Computed values

Formula; System; Theory; Remark; Result
gaseous SiF(OSiH3); name: fluoro(siloxo)silicon; PBE0-D3(BJ)//ωB97X-D3(BJ); not checked against measurements; "vertical ionization potential 10.15 eV; ionization energy (adiabatic) 9.34 eV; EA (adiabatic) 0.38 eV; VDE (anion) 0.68 eV"
gaseous NbMe3; name: trimethylniobium; CCSD(T)//ωB97X-D3(BJ); not checked against measurements; "vertical ionization potential 6.96 eV; ionization energy (adiabatic) 6.44 eV; EA (vertical) 0.46 eV; EA (adiabatic) 0.76 eV; VDE (anion) 0.98 eV"
gaseous BCl3(OH2); name: aquatrichloroboron; ωB97M-V//ωB97X-D3(BJ); not checked against measurements; "vertical ionization potential 10.78 eV; ionization energy (adiabatic) 10.22 eV; electron affinity (adiabatic, anion in loosely held pieces) 0.92 eV; VDE (anion optimizes to a loose complex of fragments) 5.77 eV"
gaseous Ru(allyl)(CO)2; name: (allyl)dicarbonylruthenium; PBE0-D3(BJ)//ωB97X-D3(BJ); not checked against measurements; "vertical ionization potential 8.44 eV; ionization energy (adiabatic) 7.31 eV; EA (vertical) 1.45 eV; EA (adiabatic) 1.67 eV; VDE (anion) 1.81 eV"
gaseous GeCl4; name: germanium tetrachloride; r²SCAN-D4//ωB97X-D3(BJ); this method's mean absolute error is over its lab check's limit; vertical ionization potential 11.19 eV
gaseous (CF3)2CO; name: hexafluoroacetone; B2GP-PLYP-D3(BJ)//ωB97X-D3(BJ); -; "vertical ionization potential 12.11 eV; ionization energy (adiabatic) 11.36 eV; EA (adiabatic) 1.38 eV"
gaseous GaH3(NH3); name: amminetrihydridogallium; PBE0-D3(BJ)//ωB97X-D3(BJ); not checked against measurements; "vertical ionization potential 9.80 eV; ionization energy (adiabatic, cation in loosely held pieces) 8.40 eV"
gaseous InH2(SiMe3); name: dihydrido(trimethylsilyl)indium; r²SCAN-D4//ωB97X-D3(BJ); not checked against measurements; "vertical ionization potential 8.32 eV; ionization energy (adiabatic, cation in loosely held pieces) 6.52 eV; EA (vertical) 0.60 eV; EA (adiabatic) 0.81 eV; VDE (anion) 1.33 eV"
gaseous SiF3(dmp); name: (3-dimethylaminopropyl)trifluorosilane; r²SCAN-D4//ωB97X-D3(BJ); not checked against measurements; "vertical ionization potential 9.41 eV; IE_ad (rearranged cation structure) 7.62 eV"
gaseous Ru(O2CH); name: (formato)ruthenium; CCSD(T)//ωB97X-D3(BJ); not checked against measurements; "vertical ionization potential 8.13 eV; ionization energy (adiabatic) 7.79 eV; EA (adiabatic) 1.20 eV"
gaseous GaCl2(NHtBu); name: (tert-butylamido)dichlorogallium; B2GP-PLYP-D3(BJ)//ωB97X-D3(BJ); -; vertical ionization potential 9.16 eV
gaseous ScCl3(NHMe2); name: trichloro(dimethylamine)scandium; r²SCAN-D4//ωB97X-D3(BJ); not checked against measurements; "vertical ionization potential 10.08 eV; ionization energy (adiabatic, cation in loosely held pieces) 9.21 eV; EA (adiabatic) 0.54 eV; VDE (anion) 1.31 eV"
gaseous Cu(acac)(OH2); name: (acetylacetonato)(aqua)copper; r²SCAN-D4//ωB97X-D3(BJ); "not checked against measurements; the double hybrid and the other functionals disagree"; vertical ionization potential 6.93 eV
gaseous GaCl2(OSiH3); name: dichloro(siloxo)gallium; r²SCAN-D4//ωB97X-D3(BJ); not checked against measurements; "vertical ionization potential 10.65 eV; ionization energy (adiabatic) 10.02 eV; EA (vertical) 0.49 eV; EA (adiabatic) 1.92 eV; VDE (anion) 3.28 eV"
gaseous N(OH); name: hydroxonitrogen; ωB97M-V//ωB97X-D3(BJ); not checked against measurements; "vertical ionization potential 10.43 eV; ionization energy (adiabatic) 9.74 eV"
gaseous In(NH2)3; name: triamidoindium; CCSD(T)//ωB97X-D3(BJ); not checked against measurements; "vertical ionization potential 9.12 eV; ionization energy (adiabatic) 8.46 eV; EA (adiabatic) 0.50 eV; VDE (anion) 1.30 eV"
gaseous Ru(allyl)Cl(CO)2; name: (allyl)dicarbonylchlororuthenium; ωB97M-V//ωB97X-D3(BJ); not checked against measurements; "vertical ionization potential 8.85 eV; ionization energy (adiabatic) 8.17 eV; EA (vertical) 1.53 eV; EA (adiabatic) 1.96 eV; VDE (anion) 2.42 eV"
gaseous TiF2(OH); name: difluoro(hydroxo)titanium; B2GP-PLYP-D3(BJ)//ωB97X-D3(BJ); not checked against measurements; "vertical ionization potential 8.89 eV; ionization energy (adiabatic) 8.58 eV; EA (vertical) 0.48 eV; EA (adiabatic) 0.58 eV; VDE (anion) 0.97 eV"
gaseous SiHF; name: fluorosilylene; r²SCAN-D4//ωB97X-D3(BJ); this method's mean absolute error is over its lab check's limit; "vertical ionization potential 9.45 eV; EA (adiabatic) 0.97 eV"
gaseous Mo(PMe3)2; name: bis(trimethylphosphine)molybdenum; r²SCAN-D4//ωB97X-D3(BJ); not checked against measurements; "vertical ionization potential 3.77 eV; ionization energy (adiabatic) 3.70 eV"
gaseous HfClBr; name: bromochlorohafnium; PBE0-D3(BJ)//ωB97X-D3(BJ); not checked against measurements; "vertical ionization potential 8.04 eV; ionization energy (adiabatic) 7.34 eV; EA (vertical) 1.27 eV; EA (adiabatic) 1.32 eV; VDE (anion) 1.44 eV"
gaseous SiI(OMe); name: iodo(methoxo)silicon; PBE0-D3(BJ)//ωB97X-D3(BJ); not checked against measurements; "vertical ionization potential 8.91 eV; ionization energy (adiabatic) 8.57 eV; EA (vertical) 0.53 eV; EA (adiabatic) 0.92 eV; VDE (anion) 1.33 eV"
gaseous ZnEt(iPr); name: ethyl(isopropyl)zinc; r²SCAN-D4//ωB97X-D3(BJ); this method's mean absolute error is over its lab check's limit; vertical ionization potential 7.99 eV
gaseous TiF2Cl; name: chlorodifluorotitanium; CCSD(T)//ωB97X-D3(BJ); a large triples correction; vertical ionization potential 9.54 eV
gaseous HfCl2(NMe2); name: dichloro(dimethylamido)hafnium; PBE0-D3(BJ)//ωB97X-D3(BJ); not checked against measurements; "vertical ionization potential 7.01 eV; ionization energy (adiabatic) 6.80 eV; EA (vertical) 0.67 eV; EA (adiabatic) 0.72 eV; VDE (anion) 0.88 eV"
gaseous PHCl2; name: dichlorophosphine; r²SCAN-D4//ωB97X-D3(BJ); this method's mean absolute error is over its lab check's limit; vertical ionization potential 9.89 eV
gaseous SiH2(nPr); name: dihydrido(propyl)silicon; B2GP-PLYP-D3(BJ)//ωB97X-D3(BJ); not checked against measurements; "vertical ionization potential 7.91 eV; ionization energy (adiabatic) 6.91 eV; EA (vertical) 0.57 eV; VDE (anion) 1.60 eV"
gaseous SiMe3(OCH2CF3); name: trimethyl(2,2,2-trifluoroethoxy)silane; r²SCAN-D4//ωB97X-D3(BJ); not checked against measurements; "vertical ionization potential 9.54 eV; ionization energy (adiabatic) 9.10 eV"
gaseous HfCpCl2; name: dichloro(cyclopentadienyl)hafnium; CCSD(T)//ωB97X-D3(BJ); not checked against measurements; "vertical ionization potential 6.84 eV; ionization energy (adiabatic) 6.77 eV; EA (vertical) 0.74 eV"
gaseous AlF3(SMe2); name: (dimethyl sulfide)trifluoroaluminium; PBE0-D3(BJ)//ωB97X-D3(BJ); not checked against measurements; "vertical ionization potential 10.87 eV; ionization energy (adiabatic, cation in loosely held pieces) 9.48 eV; electron affinity (adiabatic, anion in loosely held pieces) 0.84 eV; VDE (anion optimizes to a loose complex of fragments) 4.46 eV"
gaseous Co(SiH3)(CO)2; name: dicarbonyl(silyl)cobalt; B2GP-PLYP-D3(BJ)//ωB97X-D3(BJ); "not checked against measurements; a ground state's spin is unsure"; "vertical ionization potential 8.28 eV; EA (vertical) 0.98 eV"
gaseous LuCl3; name: lutetium trichloride; ωB97M-V//ωB97X-D3(BJ); not checked against measurements; "vertical ionization potential 11.57 eV; ionization energy (adiabatic) 10.77 eV; EA (vertical) 1.33 eV; EA (adiabatic) 1.46 eV; VDE (anion) 1.66 eV"